First-principles data

Cs2TcH9 (space group P-62m) by r²SCAN => theoretical smallest direct band-gap energy Eg,dir 5.11 eV
Ag2SrSiSe2S2 (space group C2) by r²SCAN shifted to the HSE06 gap => refractive index n (λ → ∞) 2.47, high-frequency relative permittivity 6.08, refractive index n (λ = 589 nm) 2.64, long-wavelength Δn 0.181, optical birefringence at 589 nm 0.236, absorption threshold for vertical transitions at α = 1 μm⁻¹ 2.72 eV
KCu2TcBr8 (space group P-1) by r²SCAN+U+rVV10 => 4p orbital population per Br atom (occupied states) 5.4, DOS-weighted average of E − E_VBM over occupied Br 4p states -2.35 eV
K4H3F (space group Pm-3m) by r²SCAN => effective mass of electrons 0.54 m_0
Be2BaSi2O7 (space group Pnma) by r²SCAN => theoretical smallest direct band-gap energy Eg,dir 6.59 eV
In3Pt2Sc3 (space group P-62m) by r²SCAN => compression modulus 102 GPa
AlRh4Hf3 (space group P4/mmm) by r²SCAN => Re εr at 633 nm wavelength 1.3, imaginary dielectric function ε2(633 nm) 9.6
Mo4ErRb5O16 (space group P2/c) by r²SCAN shifted to the HSE06 gap => refractive index (589 nm, 51° from c) 1.84, RI at 589 nm (vibration direction 28° from a) 1.85, refractive index nb at 589 nm 1.86